DFT results

compound  system  method  remark  position of the vertical +1 → 0 level above the top of the valence band of Si₀.₇₅Ge₀.₂₅ [eV]  energy gained by relaxing the defect in charge state 0 from the geometry of charge state +1 [eV]  ΔQ = (Σ m_i ΔR_i²)^½ between charge states +1 and 0 [amu^½ Å]
O vacancy near the SiO₂/Si₀.₇₅Ge₀.₂₅(001) interface, with Si₀.₇₅Ge₀.₂₅ strained to Si  at a depth of 0.4 Å in amorphous SiO₂ from interface 1, 2-fold coordinated by Si  HSE  one site in one model; one charge is only metastable; this method missed its lab check; includes rebonding  0.92  3.69  18.6